Relaxed structures from a DFT study of V on Si's site at the Si core of the 90° Shockley partial in SiC (F-43m)

They can include metastable forms and reference structures, such as a clean host or a free molecule. Learned potentials proposed many of the starting structures, and made any amorphous part.

The defect in the dipole's cell (C288Si287V, charge +3), relaxed in r2SCAN:
576
Lattice="15.0888 -15.1411 0.0158 16.9147 15.1411 -0.0209 0 0 12.3218" pbc="T T T"
C 8.439 -7.887 0.016
C 13.821 -7.88 0.007
Si 15.607 -7.257 0.007
Si 20.908 -7.257 0.004
C 15.638 -5.362 0.008
C 20.927 -5.387 0.009
Si 22.699 -4.785 0.026
Si 6.593 -4.717 0.012
Si 17.429 -4.74 0.006
C 22.75 -2.902 0.026
C 27.846 -2.912 0.006
C 6.522 -2.808 0.004
C 17.528 -2.847 0.004
Si 2.879 -2.203 0.002
C 14.243 -0.305 0.001
C 16.276 2.218 0.002
C 27.274 2.158 0.002
C 11.095 2.37 0.022
Si 18.091 2.847 -0.002
Si 12.854 2.935 0.027
C 18.155 4.735 0.003
C 23.55 4.677 0.028
C 12.875 4.782 0.014
Si 25.353 5.322 0.004
Si 9.349 5.407 0.007
Si 14.644 5.397 0.01
Si 19.956 5.353 0.006
C 9.343 7.248 0.005
C 14.639 7.265 0.009
C 19.966 7.251 0.002
Si 11.107 7.866 0.027
Si 16.406 7.896 0.001
Si 21.755 7.878 0.006
C 16.365 9.78 -0.005
C 21.728 9.786 -0.005
Si 12.828 10.364 0.007
Si 18.128 10.41 -0.009
Si 10.941 0.551 0.145
Si 23.548 2.751 0.065
C 11.081 9.721 0.051
Si 24.522 -2.321 0.171
C 25.057 -0.499 0.605
C 26.592 -0.49 1.313
Si 8.708 0.523 1.339
C 13.064 -12.933 1.54
Si 14.824 -12.296 1.541
C 14.745 -10.405 1.545
C 20.04 -10.369 1.529
Si 11.132 -9.806 1.55
Si 16.511 -9.774 1.543
C 11.126 -7.882 1.546
C 16.493 -7.887 1.545
C 21.781 -7.884 1.542
Si 12.925 -7.254 1.547
Si 18.263 -7.257 1.544
C 18.289 -5.374 1.546
C 7.544 -5.306 1.547
C 12.952 -5.341 1.546
Si 20.065 -4.757 1.549
Si 9.357 -4.687 1.522
Si 14.763 -4.73 1.547
C 20.143 -2.874 1.543
C 14.853 -2.829 1.544
C 9.401 -2.748 1.477
Si 11.304 -2.168 1.535
Si 16.684 -2.209 1.54
C 22.167 -0.385 1.49
C 16.911 -0.319 1.528
Si 3.485 0.344 1.541
Si 18.758 0.311 1.5
Si 30.184 0.314 1.499
C 3.274 2.226 1.522
C 18.958 2.197 1.531
C 8.461 2.33 1.515
Si 26.274 2.724 1.55
Si 20.8 2.801 1.535
Si 4.984 2.911 1.518
C 15.498 4.742 1.547
C 20.847 4.706 1.543
C 26.246 4.664 1.538
Si 6.698 5.407 1.52
Si 17.283 5.373 1.544
C 22.665 7.246 1.548
C 17.292 7.261 1.542
Si 19.073 7.89 1.54
C 13.714 9.756 1.55
C 19.041 9.786 1.534
Si 15.464 10.401 1.536
Si 20.817 10.424 1.534
C 15.374 12.285 1.52
Si 17.112 12.931 1.516
C 16.909 14.823 1.497
Si 23.547 -7.284 1.558
Si 7.541 -7.247 1.559
C 23.542 -5.443 1.563
Si 25.291 -4.83 1.629
C 3.827 -2.817 1.55
Si 21.921 -2.274 1.556
Si 26.965 -2.325 1.554
Si 5.601 -2.149 1.562
C 5.347 -0.256 1.572
C 11.691 -0.288 1.591
Si 13.479 0.352 1.566
C 13.65 2.23 1.553
Si 15.438 2.862 1.55
Si 10.216 2.971 1.565
C 10.226 4.804 1.552
Si 22.656 5.32 1.567
Si 11.998 5.4 1.557
C 11.991 7.252 1.562
Si 13.752 7.885 1.551
C 25.261 -2.991 1.717
C 24.386 2.105 1.656
Si 23.919 0.231 1.869
Si 8.58 -2.129 3.049
C 9.12 -0.292 2.953
C 29.288 -0.333 3.002
Si 21.338 0.266 3.019
Si 27.406 0.266 2.959
C 15.724 -12.927 3.081
Si 17.468 -12.286 3.085
C 12.054 -10.418 3.087
C 17.402 -10.404 3.085
Si 13.837 -9.782 3.085
Si 19.151 -9.76 3.084
C 8.441 -7.889 3.096
C 13.821 -7.881 3.087
C 19.135 -7.892 3.086
Si 15.607 -7.258 3.086
Si 20.895 -7.273 3.086
Si 10.232 -7.24 3.088
C 15.636 -5.363 3.086
C 20.902 -5.419 3.089
C 10.249 -5.306 3.081
Si 22.668 -4.843 3.096
Si 6.644 -4.654 3.092
Si 12.069 -4.707 3.092
Si 17.427 -4.741 3.086
C 22.672 -3.019 3.091
C 17.521 -2.85 3.082
C 27.849 -2.898 3.1
C 12.143 -2.796 3.1
C 6.645 -2.671 3.085
Si 2.862 -2.203 3.079
Si 14.006 -2.195 3.094
Si 19.319 -2.229 3.08
C 2.63 -0.31 3.063
C 14.256 -0.306 3.111
C 19.535 -0.34 3.057
Si 0.825 0.323 3.056
Si 16.091 0.328 3.087
Si 10.865 0.363 3.135
C 11.025 2.243 3.082
C 16.282 2.212 3.084
C 21.658 2.153 3.097
C 27.251 2.164 3.062
C 5.829 2.356 3.064
Si 18.092 2.842 3.077
Si 29.04 2.82 3.056
Si 12.801 2.872 3.093
Si 7.571 2.976 3.054
C 12.85 4.743 3.091
C 18.159 4.734 3.08
C 23.547 4.677 3.128
C 7.584 4.814 3.056
Si 25.354 5.319 3.086
Si 9.345 5.416 3.088
Si 14.626 5.374 3.088
Si 19.96 5.355 3.083
C 14.63 7.249 3.088
C 9.341 7.259 3.089
C 19.976 7.261 3.079
Si 11.11 7.86 3.108
Si 16.399 7.887 3.082
Si 21.77 7.896 3.084
C 11.091 9.706 3.132
C 16.359 9.772 3.075
C 21.76 9.824 3.073
Si 12.827 10.366 3.095
Si 18.122 10.405 3.071
C 18.026 12.294 3.058
Si 14.466 12.92 3.052
Si 6.007 0.507 3.182
Si 23.537 2.753 3.185
Si 24.354 -2.345 3.269
C 23.84 -0.513 3.733
Si 8.097 0.528 4.26
C 22.299 -0.504 4.406
C 26.737 -0.378 4.544
C 13.047 -12.936 4.619
Si 14.816 -12.3 4.623
C 14.74 -10.408 4.628
C 20.037 -10.368 4.634
Si 11.151 -9.783 4.631
Si 16.508 -9.776 4.628
C 11.136 -7.867 4.629
C 16.489 -7.888 4.629
C 21.78 -7.878 4.629
Si 18.26 -7.261 4.629
Si 23.547 -7.273 4.643
Si 7.54 -7.245 4.635
Si 12.931 -7.248 4.629
C 18.284 -5.381 4.629
C 23.543 -5.425 4.648
C 7.543 -5.309 4.63
C 12.959 -5.343 4.63
Si 20.059 -4.772 4.628
Si 9.351 -4.675 4.633
Si 14.766 -4.731 4.629
C 20.128 -2.898 4.624
C 3.804 -2.838 4.614
C 14.864 -2.836 4.63
C 9.389 -2.739 4.639
Si 21.903 -2.331 4.614
Si 26.959 -2.268 4.63
Si 5.564 -2.157 4.613
Si 16.687 -2.208 4.625
C 5.163 -0.29 4.636
C 16.918 -0.321 4.621
Si 3.413 0.332 4.623
Si 18.737 0.313 4.604
Si 30.157 0.311 4.564
C 3.262 2.225 4.614
C 13.635 2.224 4.631
C 18.947 2.201 4.619
C 8.444 2.328 4.562
Si 20.779 2.816 4.621
Si 26.345 2.804 4.635
Si 4.977 2.911 4.618
Si 10.194 2.917 4.611
Si 15.43 2.854 4.623
C 15.493 4.736 4.625
C 20.84 4.716 4.627
C 26.282 4.709 4.621
C 10.22 4.773 4.619
Si 22.649 5.333 4.648
Si 6.697 5.412 4.606
Si 11.988 5.385 4.632
Si 17.28 5.367 4.621
C 11.988 7.242 4.643
C 17.289 7.255 4.62
C 22.663 7.252 4.628
Si 13.75 7.876 4.629
Si 19.07 7.883 4.619
C 13.715 9.746 4.628
C 19.034 9.776 4.61
Si 15.461 10.399 4.614
Si 20.809 10.412 4.609
C 15.369 12.287 4.598
Si 17.107 12.931 4.594
C 16.896 14.824 4.572
Si 25.3 -4.818 4.686
C 25.277 -2.97 4.74
Si 11.274 -2.16 4.664
C 11.554 -0.269 4.727
Si 13.424 0.349 4.66
C 24.561 2.14 4.74
Si 24.99 0.259 4.952
C 7.809 -0.275 5.932
Si 21.513 0.257 6.048
Si 8.295 -2.131 6.095
C 19.624 -0.343 6.104
C 29.367 -0.337 6.121
Si 6.03 0.348 6.13
Si 27.571 0.264 6.079
C 5.887 2.242 6.133
C 21.69 2.154 6.138
Si 7.589 2.944 6.107
C 7.586 4.79 6.137
Si 18.121 10.404 6.149
C 18.024 12.294 6.137
Si 14.471 12.911 6.14
C 15.722 -12.928 6.167
Si 17.47 -12.289 6.17
C 12.057 -10.412 6.171
C 17.405 -10.403 6.171
Si 13.839 -9.779 6.17
Si 19.156 -9.755 6.173
C 8.44 -7.886 6.176
C 13.821 -7.879 6.17
C 19.143 -7.882 6.173
Si 15.607 -7.256 6.17
Si 20.909 -7.26 6.173
Si 10.232 -7.241 6.172
C 15.637 -5.361 6.171
C 20.927 -5.388 6.174
C 10.254 -5.31 6.169
Si 22.699 -4.785 6.187
Si 6.591 -4.711 6.164
Si 12.075 -4.714 6.173
Si 17.429 -4.739 6.169
C 22.75 -2.902 6.187
C 27.845 -2.912 6.167
C 6.516 -2.814 6.153
C 12.162 -2.812 6.184
C 17.526 -2.847 6.166
Si 2.861 -2.207 6.158
Si 14.015 -2.201 6.174
Si 19.332 -2.226 6.156
C 2.622 -0.316 6.173
C 14.275 -0.312 6.171
Si 0.812 0.32 6.154
Si 16.092 0.327 6.156
C 16.278 2.212 6.162
C 27.274 2.158 6.164
C 11.061 2.333 6.167
Si 18.088 2.844 6.156
Si 23.548 2.751 6.225
Si 29.049 2.829 6.152
Si 12.824 2.906 6.163
C 18.154 4.732 6.163
C 23.55 4.677 6.188
C 12.865 4.765 6.172
Si 25.353 5.323 6.164
Si 9.345 5.405 6.151
Si 14.634 5.385 6.165
Si 19.954 5.35 6.165
C 9.342 7.249 6.162
C 19.965 7.248 6.162
C 14.634 7.257 6.168
Si 11.106 7.866 6.182
Si 16.401 7.89 6.16
Si 21.753 7.876 6.165
C 11.081 9.722 6.21
C 16.359 9.774 6.155
C 21.725 9.781 6.152
Si 12.827 10.363 6.166
Si 24.522 -2.321 6.332
Si 10.864 0.499 6.316
C 25.057 -0.499 6.765
Si 8.702 0.505 7.357
C 26.592 -0.491 7.474
C 8.475 2.337 7.629
C 13.062 -12.934 7.705
Si 14.822 -12.296 7.708
C 14.744 -10.406 7.709
C 20.053 -10.401 7.707
Si 11.131 -9.806 7.713
Si 16.51 -9.774 7.709
C 11.126 -7.881 7.711
C 16.492 -7.887 7.709
C 21.784 -7.899 7.713
Si 12.926 -7.255 7.712
Si 18.263 -7.257 7.71
Si 23.548 -7.289 7.717
Si 7.54 -7.247 7.716
C 18.289 -5.374 7.709
C 23.541 -5.446 7.724
C 7.536 -5.308 7.705
C 12.955 -5.345 7.716
Si 20.066 -4.758 7.712
Si 9.339 -4.651 7.689
Si 14.765 -4.733 7.713
C 20.144 -2.874 7.704
C 3.801 -2.836 7.701
C 14.86 -2.832 7.718
C 9.352 -2.658 7.661
Si 21.922 -2.274 7.717
Si 26.964 -2.326 7.715
Si 5.569 -2.194 7.695
Si 11.29 -2.159 7.712
Si 16.69 -2.208 7.705
C 22.167 -0.385 7.651
C 5.329 -0.301 7.714
C 16.925 -0.319 7.69
Si 3.48 0.329 7.703
Si 18.764 0.31 7.661
Si 30.179 0.313 7.668
Si 13.514 0.351 7.716
C 3.291 2.215 7.694
C 13.652 2.232 7.705
C 18.96 2.197 7.691
Si 26.273 2.724 7.711
Si 20.801 2.801 7.694
Si 5.02 2.868 7.679
Si 15.443 2.863 7.699
Si 10.205 2.987 7.669
C 15.498 4.742 7.706
C 20.847 4.704 7.703
C 26.246 4.664 7.699
C 10.228 4.815 7.703
Si 22.656 5.319 7.727
Si 6.708 5.386 7.684
Si 11.998 5.407 7.704
Si 17.282 5.372 7.701
C 22.664 7.243 7.708
C 11.991 7.257 7.72
C 17.288 7.258 7.702
Si 13.752 7.887 7.708
Si 19.068 7.883 7.699
C 13.714 9.756 7.71
C 19.031 9.777 7.692
Si 15.463 10.4 7.695
Si 20.804 10.407 7.688
C 15.372 12.283 7.682
Si 17.109 12.929 7.678
C 16.9 14.821 7.673
Si 25.29 -4.832 7.788
C 11.725 -0.293 7.76
C 24.386 2.105 7.817
C 25.261 -2.992 7.877
Si 23.92 0.231 8.029
C 8.183 -0.202 9.09
Si 27.404 0.266 9.121
C 15.734 -12.929 9.245
Si 17.481 -12.291 9.245
C 12.053 -10.42 9.248
C 17.406 -10.409 9.247
Si 13.836 -9.784 9.247
Si 19.158 -9.773 9.244
C 13.821 -7.885 9.249
C 19.138 -7.901 9.247
Si 15.607 -7.259 9.248
Si 20.898 -7.281 9.249
Si 10.228 -7.237 9.247
C 15.639 -5.365 9.249
C 10.24 -5.289 9.239
Si 6.607 -4.7 9.245
Si 17.429 -4.74 9.248
C 6.555 -2.775 9.236
C 17.526 -2.85 9.246
Si 2.864 -2.211 9.239
Si 19.323 -2.228 9.242
Si 8.36 -2.124 9.195
C 2.652 -0.319 9.234
C 19.54 -0.339 9.22
C 29.284 -0.334 9.167
Si 0.836 0.321 9.225
Si 16.124 0.334 9.247
Si 21.341 0.266 9.181
Si 6.171 0.384 9.227
Si 11.062 0.521 9.22
C 5.924 2.242 9.227
C 16.286 2.217 9.242
C 27.249 2.164 9.224
C 11.053 2.33 9.228
Si 18.099 2.844 9.235
Si 29.038 2.818 9.218
Si 7.627 2.905 9.181
Si 12.847 2.925 9.228
C 18.159 4.733 9.24
C 7.607 4.761 9.232
C 12.861 4.773 9.248
Si 25.353 5.319 9.246
Si 9.349 5.412 9.238
Si 14.64 5.391 9.243
Si 19.959 5.351 9.243
C 14.634 7.259 9.248
C 19.969 7.252 9.24
Si 16.402 7.891 9.241
Si 21.759 7.88 9.243
C 16.36 9.774 9.236
C 21.735 9.794 9.231
Si 18.122 10.404 9.231
C 18.027 12.293 9.22
Si 14.466 12.92 9.214
C 8.438 -7.888 9.256
C 20.903 -5.425 9.251
Si 22.668 -4.846 9.257
Si 12.068 -4.71 9.254
C 22.672 -3.022 9.253
C 27.849 -2.899 9.262
C 12.133 -2.792 9.269
Si 14.008 -2.199 9.261
C 14.277 -0.301 9.272
C 21.659 2.153 9.258
Si 23.537 2.752 9.346
C 23.547 4.676 9.289
C 9.341 7.254 9.25
Si 11.11 7.86 9.265
C 11.09 9.705 9.293
Si 12.827 10.366 9.255
Si 24.354 -2.346 9.43
C 23.841 -0.514 9.894
C 22.3 -0.505 10.568
C 26.735 -0.379 10.706
Si 30.159 0.311 10.725
C 16.902 14.823 10.734
C 13.049 -12.937 10.779
Si 14.818 -12.301 10.782
C 14.74 -10.41 10.787
C 20.054 -10.395 10.781
Si 11.15 -9.784 10.789
Si 16.508 -9.778 10.785
C 11.136 -7.869 10.784
C 16.49 -7.89 10.788
C 21.785 -7.894 10.789
Si 7.536 -7.253 10.798
Si 12.931 -7.251 10.787
Si 18.26 -7.261 10.785
Si 23.548 -7.278 10.805
C 18.285 -5.381 10.788
C 23.544 -5.429 10.81
C 7.529 -5.317 10.79
C 12.96 -5.346 10.786
Si 20.059 -4.771 10.788
Si 25.3 -4.82 10.847
Si 9.327 -4.679 10.781
Si 14.769 -4.735 10.788
C 20.13 -2.897 10.785
C 3.808 -2.837 10.781
C 14.868 -2.837 10.789
C 9.321 -2.695 10.769
Si 21.904 -2.331 10.775
Si 26.959 -2.269 10.792
Si 5.572 -2.19 10.774
Si 11.213 -2.189 10.796
Si 16.693 -2.21 10.786
C 5.33 -0.297 10.751
C 11.32 -0.262 10.831
C 16.925 -0.319 10.786
Si 3.492 0.332 10.757
Si 18.745 0.314 10.767
V 8.917 0.389 10.849
Si 13.544 0.422 10.794
C 3.297 2.218 10.764
C 8.499 2.243 10.772
C 18.947 2.203 10.78
C 13.644 2.265 10.786
Si 20.781 2.816 10.783
Si 26.344 2.804 10.796
Si 5.021 2.877 10.761
Si 15.457 2.877 10.782
Si 10.251 2.955 10.795
C 20.839 4.715 10.788
C 26.281 4.709 10.781
C 10.222 4.788 10.784
C 15.5 4.75 10.786
Si 22.648 5.33 10.81
Si 6.709 5.391 10.764
Si 12.003 5.398 10.796
Si 17.288 5.374 10.782
C 11.988 7.248 10.804
C 22.659 7.248 10.79
C 17.291 7.26 10.782
Si 13.754 7.881 10.791
Si 19.071 7.884 10.78
C 13.716 9.749 10.79
C 19.034 9.778 10.773
Si 15.464 10.402 10.776
Si 20.808 10.407 10.771
C 15.372 12.289 10.76
Si 17.112 12.931 10.757
C 25.276 -2.972 10.902
C 24.56 2.14 10.901
Si 24.989 0.258 11.114
Si 21.514 0.257 12.211
Si 27.57 0.264 12.239
C 15.73 -12.928 12.319
Si 17.476 -12.29 12.318
C 12.057 -10.413 12.33
C 17.407 -10.404 12.322
Si 13.839 -9.779 12.329
Si 19.157 -9.755 12.316
C 19.143 -7.881 12.322
Si 10.233 -7.247 12.324
C 10.253 -5.317 12.309
Si 12.072 -4.716 12.32
C 12.149 -2.799 12.309
Si 8.311 -2.193 12.319
Si 14.007 -2.203 12.318
Si 19.333 -2.226 12.317
C 2.676 -0.309 12.308
C 7.839 -0.306 12.3
C 19.624 -0.342 12.267
C 29.367 -0.337 12.28
Si 0.836 0.323 12.3
Si 16.099 0.336 12.315
Si 6.067 0.382 12.303
C 21.69 2.154 12.3
C 5.9 2.253 12.305
Si 29.05 2.83 12.311
Si 7.597 2.933 12.312
C 7.597 4.777 12.301
C 18.037 12.302 12.302
Si 14.472 12.911 12.301
